DFT results

We ran DFT (r2SCAN) on lead diffusion along the Σ11 (113)[1$\bar{1}$0] symmetric tilt grain boundary in face-centered cubic rhodium (remark: this method missed its lab check) and found that its energy of substitutional Pb relative to the lowest-energy Pb configuration there is 0.00 eV and its ΔE(Pb_Rh–V_Rh) vs. the lowest-energy Pb configuration there is 0.65 eV.